With PBEsol ΔSCF on r2SCAN+rVV10 geometries, we obtain for a Si atom (in Cl2Si; bonded to 2 Cl, and to 3 N of the surface) of the adsorbed product of the step SiCl3* → SiCl2* + Cl* (earlier: Si2Cl6 dissociates at its bond to SiCl3; SiCl3 = trichlorosilyl) on bare (0001) β-Si3N4 (adsorption density 0.67 nm⁻²) (remark: its lab check passed, but had no case like this; the surface is metastable, as it has a lower form; the product may have lower forms) a core-level Si 2p3/2 binding energy (from the vacuum level of the adsorbate-free surface, calibrated to one measured line) of 108.84 eV and a core-level Si 2p3/2 binding-energy shift (relative to the substrate's own line) of 2.11 eV.
With RPBE ΔSCF on r2SCAN+rVV10 geometries, we obtain for a surface Si atom (bonded to 4 Ni and Si, and to Cl of the adsorbate; level with the adsorbate-free surface's top heavy atom) beside intact adsorbed GeCl4 on clean NiSi(010) surface (indexed in Pnma with b as the shortest axis) (adsorption density 0.89 nm⁻²) (remark: its lab check passed, but had no case like this; the thin slab distorts; the surface is metastable, as it has a lower form; partly dissociated, with a bond stretched by over 18%; at best metastable, as a reacted form is lower) a core-level Si 2p3/2 binding energy (from the Fermi level, calibrated to one measured line) of 100.03 eV and a core-level Si 2p3/2 binding-energy shift (relative to the substrate's own line) of 0.36 eV.
With PBEsol ΔSCF on r2SCAN+rVV10 geometries, we obtain for a surface Si atom (bonded to F and 3 Si, and to N of the adsorbate; 1.2 Å below the adsorbate-free surface's top heavy atom) beside intact adsorbed Ti(NMe2)4 on Si(100)-(2×1) with two F atoms per dimer, one at each end (adsorption density 0.85 nm⁻²) (remark: its lab check passed, but had no case like this; partly dissociated, with a bond stretched by over 18%; at best metastable, as a reacted form is lower) a core-level Si 2p3/2 binding energy (from the vacuum level of the adsorbate-free surface, calibrated to one measured line) of 106.68 eV and a core-level Si 2p3/2 binding-energy shift (relative to the substrate's own line) of 1.05 eV.
With PBEsol ΔSCF on r2SCAN+rVV10 geometries, we obtain for a Si atom (bonded to 3 C and Cl) of intact adsorbed SiMe3Cl on fluorinated m-HfO2(001) with 7.6 bridging F/nm² (adsorption density 0.95 nm⁻²) (remark: its lab check passed, but had no case like this; one of several forms of this termination; the surface is metastable, as it has a lower form; at best metastable, as a reacted form is lower) a core-level Si 2p3/2 binding energy (from the vacuum level of the adsorbate-free surface, calibrated to one measured line) of 107.07 eV.